Formula; Space group; Case; Theory; Remark; Result
(110)-oriented Fr2PdH6 surface; #225; film thickness 9.6 Å; hybrid DFT (HSE06); -; E_vac − E_CBM 1.27 eV
Ra2IrNiO6; #225; Cu atom occupying a Ni lattice site (Cu_Ni), sublattice concentration 1/4; DFT (r2SCAN); doubtful: the moment doesn't fit the electron count, so bands are partly filled on this k-mesh; "net μ_spin per cell 18.81 Bohr magnetons; largest atomic spin magnetic moment 1.750 Bohr magnetons"
LaCrCl5F; #107; -; hybrid DFT (HSE06); -; computed band gap 3.33 eV
(11-20)-oriented LaYS2 surface; #166; film thickness 7.9 Å; r²SCAN+SOC; doubtful: it includes the strain energy of another functional's geometry; surface energy per unit area 1.14 J/m²
(001)-oriented Ag8Cu surface; #2; film thickness 18.3 Å; hybrid DFT (HSE06); -; computed band gap 0.00 eV
Cd4SSe3; C2/m; (010) surface, 3.9 Å film; hybrid DFT (HSE06); -; ionization potential (IP) 5.79 eV
HfTiGe; #157; neutral missing Ti atom (v_Ti), 27 atoms per supercell, pure elements as reference; DFT (r2SCAN); -; formation energy 2.81 eV
(100)-oriented BaAu2GaAl surface; #119; film thickness 8.9 Å; hybrid DFT (HSE06); -; computed band gap 0.00 eV
Al3NP2; #186; neutral missing Al atom (v_Al) (next to 1 N), 48-site supercell; PBE0; -; "computed largest eigenvalue gap in the neighborhood of the Fermi level 0.368 eV; computed HOMO-LUMO gap 0.000 eV"
NbMnAs; #189; -; DFT (r2SCAN); "not the ground state; doubtful"; E_form -0.47 eV atom⁻¹
WReSe2S2; -; sheet; DFT (PBEsol); doubtful; vacuum work function 4.22 eV
ordered In0.6Al0.4P; #12; -; r²SCAN+rVV10; -; N(E) within ~0.4 eV of EF 0.388 states/eV per atom